Simulation summary

compound & symmetry & theory & remark & result \\
\hline
Sr2MnMgO2Se2 & No. 8 & HSEsol & - & orientationally averaged effective hole mass (harmonic average) 0.890 m_0; maximum local spin moment 3.985 μ_B \\
Ti3Mn3IrRh2Sn3 & No. 44 & r²SCAN & doubtful: the gap is so narrow that the bands may be inverted & orientationally averaged effective hole mass (harmonic average) 0.341 m_0 \\
ordered HfSn0.5Ge0.5O4 & No. 65 & PBEsol & - & orientationally averaged effective hole mass (harmonic average) 1.721 m_0; G_VRH 106.1 GPa; VRH Young's modulus 273.7 GPa; VRH Poisson's ratio 0.290; aggregate compressional wave velocity VP 6.661 km/s \\
Zn3AsI3 & No. 6 & MS-PBEl & - & orientationally averaged effective hole mass (harmonic average) 0.324 m_0 \\
Tl2SrPb2Se4 & No. 12 & PBEsol & - & orientationally averaged effective hole mass (harmonic average) 0.390 m_0; G_VRH 6.90 GPa; VRH Young's modulus 18.86 GPa; VRH Poisson's ratio 0.368; aggregate compressional wave velocity VP 2.111 km/s \\
SnHg2TeSSe & No. 4 & r²SCAN & - & orientationally averaged effective hole mass (harmonic average) 0.898 m_0 \\
Hf2N2Te & No. 71 & r²SCAN & doubtful: two programs disagree under PBEsol & orientationally averaged effective hole mass (harmonic average) 0.668 m_0 \\
Na2InRhCl6 & No. 146 & PBEsol & doubtful & orientationally averaged effective hole mass (harmonic average) 4.745 m_0 \\
LiScIrSb & No. 216 & vdW-DF3-opt1 & - & orientationally averaged effective hole mass (harmonic average) 0.319 m_0 \\
Na5F4Br & I4/m & HSE06 & doubtful & orientationally averaged effective hole mass (harmonic average) 5.706 m_0 \\
lithium triniobate & No. 15 & r²SCAN+D3(BJ) & - & orientationally averaged effective hole mass (harmonic average) 1.912 m_0 \\
ordered BeS0.2Se0.8 & No. 160 & PBEsol & - & orientationally averaged effective hole mass (harmonic average) 0.390 m_0; G_VRH 55.96 GPa; VRH Young's modulus 136.9 GPa; C11 165.6 GPa; C12 45.75 GPa \\